Computed values

We ran r2SCAN on r2SCAN+rVV10 geometries on intact adsorbed thiophene on Mo(110)-(2×1) with 0.5 ML of O in threefold hollow sites (at a coverage of 0.89/nm²) and found that its work function of the adsorbate-covered surface is 4.36 eV.
We ran r2SCAN on r2SCAN+rVV10 geometries on the adsorbed product of the step Et* → CH2=CH2* + H* (earlier: Et is adsorbed alone) on bare Ru(0001) (coverage 0.99 per nm²) (remark: the product may have lower forms) and found that its work function of the adsorbate-covered surface is 4.48 eV.